DFT results

orthorhombic InGaN$_2$(110) [wurtzite (10-10)] on an orthorhombic AlInN$_2$(110) [wurtzite (10-10)] substrate, fit 2 by r²SCAN+rVV10 -> work of interfacial separation 3.84 J/m^2, minimum interfacial distance 1.91 Å, potential step due to the interface dipole 0.228 eV
CuAu(101) bonded to Y$_2$Si$_2$O$_7$(111) (thortveitite type) by r²SCAN+rVV10 (remark: this method failed a lab check: a work of adhesion's change between two substrates) -> work of separation (WoS) 0.720 J/m^2, metal–substrate work of adhesion W$_a$ (not exceeding 2σ_metal) 0.721 J/m^2, Young contact angle θ$_Y$ 119 deg
cubic Mo(110) on a hexagonal Tl(10-11) substrate by r²SCAN+rVV10 -> work of interfacial separation 2.27 J/m^2, minimum interfacial distance 2.92 Å, contact potential difference (CPD) 1.03 eV
Fddd TiGe2(111) on Fddd TiSi2(111) by r²SCAN+rVV10 -> work of interfacial separation 3.25 J/m^2, minimum interfacial distance 2.53 Å, contact potential difference (CPD) -0.118 eV
rhombohedral ZnSnF$_6$(11-20) on a TiO$_2$(100) [P4$_2$/mnm] substrate by r²SCAN+rVV10 -> work of interfacial separation 1.64 J/m^2, minimum interfacial distance 1.92 Å, potential step due to the interface dipole 0.913 eV
W(110) bonded to BaO(110) (rock salt type) by r²SCAN+rVV10 (remark: this method failed a lab check: a work of adhesion's change between two substrates) -> work of separation (WoS) 1.80 J/m^2, metal–substrate work of adhesion W$_a$ (not exceeding 2σ_metal) 1.80 J/m^2, Young contact angle θ$_Y$ 123 deg
hexagonal WC(10-10) on a cubic TaC(100) substrate by r²SCAN+rVV10 -> work of interfacial separation 2.45 J/m^2, minimum interfacial distance 1.57 Å, contact potential difference (CPD) 1.86 eV
cubic ZnTe(100) on a cubic BaO(100) substrate by r²SCAN+rVV10 -> work of interfacial separation 0.804 J/m^2, minimum interfacial distance 1.92 Å, potential step due to the interface dipole 2.75 eV